Simulation summary

[B3LYP-D4/C-PCM] transition state 2 of the aqueous-phase ScCl2(H2O)-OSc(OH)2(H2O) + HCl reaction (Sc–O scission, cluster model of Sc2O3), 3 further explicit waters, etchant at 1 mol/L, its parts already together, a path on which the metal first binds the new group; at this point: Sc-O breaks: Sc–O(leaving group) distance = 3.059 Å, magnitude of the imaginary wavenumber = 88 cm⁻¹